crystal; system; functional; remark; Arrhenius parameter E_a for the rate constant from the adsorbed state at 250 °C [eV]; log10 of the first-order rate constant for reaction of the adsorbed species, in s⁻¹, at 250 °C; log10 of the reaction probability per surface collision at 250 °C
amorphous SiO₂ surface with an OH density of 4.1 nm⁻²; "reaction Ru(tmm)(CO)3 → Ru(tmm)(CO)2* + CO (Ru(tmm)(CO)3 = tricarbonyl(trimethylenemethane)ruthenium) at a full inhibitor layer of methanesulfonic acid (bound by MeSO3H + OH* → CH3SO3* + H2O; 3.4 per nm²), less one molecule per cell,, 1.45 nm² cell, gas at 10 Pa"; transition-state theory on ωB97M-V//r2SCAN+rVV10; "not checked against measurements; one patch of a glass that a learned potential made; the slab has a lower form; with estimated vibrations"; 1.66; -4.1; -14.4